Computed values

According to PBEsol ΔSCF on r²SCAN+rVV10 geometries, an F atom (bonded to Mo; F-Mo 1.85 Å) of intact adsorbed MoF6 on bare wurtzite ZnO(10-10) (coverage 0.75 per nm²) (remark: not checked against measurements; at best metastable, as a reacted form is lower; a bond of the surface opens; less sure, as electrons probably drifted into a level that the hole pulls down) has a F 1s core-electron binding energy shift (ΔCEBE) relative to F bound to Mo in an isolated MoF6 molecule of -3.63 eV. According to HSE06 ΔSCF on r²SCAN+rVV10 geometries, an F atom (bonded to Cl, and to Hf of the surface) of intact adsorbed ClF3 on fluorinated monoclinic HfO2(001), with 7.6 bridging F per nm² (coverage 0.95 per nm²) (remark: not checked against measurements; one of several forms of this termination; the surface is metastable, as it has a lower form; at best metastable, as a reacted form is lower; less sure, as electrons probably drifted into a level that the hole pulls down) has a F 1s core-level binding energy shift ΔE_B referenced to F in the 1.71 Å F–Cl bond of the free ClF3 molecule of -0.66 eV. At the RPBE ΔSCF on r²SCAN+rVV10 geometries level, an F atom (bonded to Ti of the surface) of the adsorbed product of the step WF6 → WF5* + F* on bare, unpassivated (100) TiN (adsorbate coverage of 0.86 per nm²) (remark: not checked against measurements; the program warned about the relaxation's electronic state; the product may have lower forms) shows a F 1s binding energy shift relative to F bonded to W in gas-phase WF6 (work function of the adsorbate-free surface added) of -6.65 eV. According to PBEsol ΔSCF on r²SCAN+rVV10 geometries, an F atom (in F4W; bonded to W; one of 2 alike) of the adsorbed product of the step O-H* + O-WF5* → (O)2WF4* + HF (earlier: WF6 binds at O-H and loses F as HF) on silanol-terminated SiO2 (α-cristobalite, (101) face) with 4.9 single ≡Si–OH sites per nm² (adsorbate coverage of 0.61 per nm²) (remark: not checked against measurements; the product may have lower forms; less sure, as electrons probably drifted into a level that the hole pulls down) has a F 1s core-electron binding energy shift (ΔCEBE) relative to F bound to W in an isolated WF6 molecule of -1.97 eV. According to PBEsol ΔSCF on r²SCAN+rVV10 geometries, an F atom (bonded to Si of the surface; one of 2 alike) of reacted CHF3 (split into CHF (on N) and 2 × F (on Si)) on bare β-Si3N4 (0001) surface (adsorbate coverage of 0.67 per nm²) (remark: not checked against measurements; the surface is metastable, as it has a lower form; other products may be lower) has a F 1s core-electron binding energy shift (ΔCEBE) relative to F bound to C in an isolated CHF3 molecule of -3.18 eV. According to HSE06 ΔSCF on r²SCAN+rVV10 geometries, an F atom (bonded to Ge of the surface) of reacted NF3 (split into FN (on Ge and Si), F (on Si) and F (on Ge)) on p(2×2) asymmetric-dimer phase of clean Si0.5Ge0.5(100) (adsorbate coverage of 0.82 per nm²) (remark: not checked against measurements; one random arrangement of the alloy; other products may be lower) has a F 1s core-electron binding energy shift (ΔCEBE) relative to F bound to N in an isolated NF3 molecule of -5.71 eV. At the HSE06 ΔSCF on r²SCAN+rVV10 geometries level, an F atom (bonded to 2 Ga of the surface) of reacted ClF3 (split into Cl (on As), F (on As) and 2 × F (on Ga)) on bare, unpassivated (110) GaAs (adsorbate coverage of 0.74 per nm²) (remark: not checked against measurements; other products may be lower) shows a F 1s BE shift from the 3-atom average of F bonded to Cl in gas-phase ClF3 of -3.44 eV. At the r²SCAN ΔSCF on r²SCAN+rVV10 geometries level, an F atom (bonded to Ta; F-Ta 1.88 Å) of intact adsorbed TaF5 on (2×2)-O_fcc/Ir(111) at θ_O = 0.25 (adsorbate coverage of 0.98 per nm²) (remark: not checked against measurements; a bond of the surface opens) shows a ΔE_B(F 1s) + Φ(adsorbate-free surface), relative to the average over 5 F bonded to Ta in gaseous TaF5 of -3.88 eV, an initial-state part of the F 1s shift (relative to F bonded to Ta in gaseous TaF5, a mean over 5 such atoms, after adding the adsorbate-free surface's work function) of -1.83 eV and a final-state (screening) part of the F 1s shift (relative to F bonded to Ta in gaseous TaF5, a mean over 5 such atoms, after adding the adsorbate-free surface's work function) of -2.05 eV.